## NaAsSeTe [P3m1, No. 156]
DFT (PBEsol) results
volume: 33.0 Å3/atom